Calculated properties

Crystal  Symmetry  Case  measured  Method  Remark  Result
trigonal NiCuAl3  P3m1  -  -  PET-OMat-S (machine-learned potential)  -  bulk modulus K 120 GPa
rhombohedral In2Ga2AlAs5  R3m  -  -  GGA-PBEsol  -  ΔH_f -0.3 eV/atom
monoclinic Ba4ZnCd3O4Se4  Pm  -  -  LDA  doubtful: it includes the strain energy of another functional's geometry  ΔH_f -1.6 eV/atom
monoclinic ZrAsPS6  Pm  -  -  r²SCAN  -  average high-frequency dielectric constant 5.875; static refractive index n(0) averaged over directions 2.424
sphalerite (ZnS)  -  -  longitudinal speed of sound = 5.31 km/s (sphalerite, mean value for mineral), transverse speed of sound = 2.56 km/s (sphalerite, mean value for mineral), Debye temperature = 315 K (cubic, 300 K)  PET-OMAD-S+D3(BJ) (machine-learned potential)  -  longitudinal wave velocity of the polycrystalline aggregate 5.382 km/s; shear sound speed (polycrystalline) 2.762 km/s; elastic Debye temperature θ_D 347.1 K
trigonal SrAlSnH  P3m1  -  -  LDA  doubtful: it includes the strain energy of another functional's geometry  ΔH_f -0.5 eV/atom
monoclinic Sn2Ge2SeTe3  Cm  (010) facet, 6.5 Å film  -  RPBE  -  ionisation energy 4.6 eV
SnSiS2Se2  Pm  sheet, 2 layers  -  PBE+D3(BJ)  doubtful  ionisation energy 5.4 eV
trigonal GaAl2P3  P3m1  (11-20) facet, 7.7 Å film  -  HSE06@PBE  -  CBM depth below vacuum 4.1 eV
InGa5Al2P6Sb2  Fmm2  -  -  PET-OMat-S (machine-learned potential)  -  longitudinal wave velocity of the polycrystalline aggregate 5.255 km/s; shear sound speed (polycrystalline) 3.018 km/s; elastic Debye temperature θ_D 348.0 K
W2MoSiGe5  C2  -  -  LDA  -  cell volume per atom 14 Å^3/atom
trigonal Nb2C  P-3m1  -  -  PW91  -  DOS near E_F (about ±0.2 eV) 0.464 states/eV per atom
Sr6AlGaN6  P-6  -  -  PET-OMat-S (machine-learned potential)  -  cell volume per atom 20 Å^3/atom
C15 MgCu2  -  neutral Cu-on-Mg antisite, 24-atom cell, Cu-rich  -  PET-MAD-S 1.6 (machine-learned potential)  -  ΔE_f 0.4 eV
trigonal HfSiC2  P3m1  (11-20) facet, 8.3 Å film  -  GGA-PBE  -  CBM depth below vacuum 2.9 eV
trigonal Zn2SeTe  P3m1  (11-20) facet, 8.4 Å film  -  HSE06@PBE  -  CBM depth below vacuum 3.5 eV
rock-salt BaO  -  (001) facet, 16.8 Å film  BaO (Fm-3m): electron affinity = 1.3 eV  HSE06@PBE  -  CBM depth below vacuum 0.9 eV
rhombohedral Bi2Te3  R-3m  nanosheet, 1 layer  Bi2Te3 (R-3m): ionisation energy = 5.3 eV (photoemission threshold)  PBE+D3  -  ionisation energy 5.3 eV
orthorhombic Sr2PdO3  Immm  -  -  PBE0@PBE  -  computed largest gap near E_F 2.671 eV; computed energy of the lowest unoccupied state relative to the highest occupied state 2.671 eV
trigonal AuCuSn2  P3m1  Ag dopant on a Cu site (site 3 of 3), 1 in 9  -  GGA-PBEsol  -  substitutional energy 0.2 eV
orthorhombic Ga2AlAs3  Imm2  neutral Al-on-Ga antisite, 30-atom cell, from the pure elements  -  GGA-PBEsol  -  ΔE_f -0.2 eV
ringwoodite (Mg2SiO4)  -  -  bulk modulus = 166 GPa (ringwoodite, adiabatic, hydrous with 2.30 wt% H2O, Brillouin)  rigid-ion Morse (force field)  -  bulk modulus K 182 GPa
orthorhombic Hf3Nb5C7N  Amm2  -  -  r²SCAN  -  cell volume per atom 12 Å^3/atom
Zn2SSe  P3m1  (11-20) surface, 3.9 Å film  -  GGA-PBE  -  computed VBM–CBM gap 2.9 eV
orthorhombic RuAuGe2  Pmn21  (100) facet, 7.3 Å film  -  GGA-PBEsol  -  ⟨d_NN⟩ 2.424 Å; film thickness (nucleus to nucleus) 6.409 Å; minimum interatomic distance 2.343 Å
triclinic As2S3  P-1  nanosheet, 1 layer  bulk As2S3 (phase not stated): band gap = 2.44 eV  HSE06@PBE  -  computed VBM–CBM gap 3.1 eV
rhombohedral Ga2CS  R3m  (11-20) facet, 3.5 Å film  -  PBE+D3(BJ)  -  ionisation energy 5.4 eV
hexagonal Al3GaN4  P63mc  -  -  LDA  doubtful: it includes the strain energy of another functional's geometry  mixing energy relative to GaN and AlN in the P63mc structure 2.339 meV/atom
orthorhombic NbW2  Fmmm  (100) facet, 6.4 Å film  -  GGA-PBE  -  γ_surf 3.5 J/m^2
Hf4AgZnAl4Ga2  P-1  -  -  GGA-PBEsol  -  mean bond length at the Ga site for 6-fold coordination 2.618 Å
tetragonal MnNiAl2  P4/mmm  (110) facet, 5.9 Å film  -  LDA  -  γ_surf 2.2 J/m^2
cubic CsO4Cl  -  (110) facet, 5.7 Å film  -  PBE0@PBE  doubtful: the cells may differ in a second way, such as a distortion that only some of them made, so their differences needn't come from the stated change  computed VBM–CBM gap 7.7 eV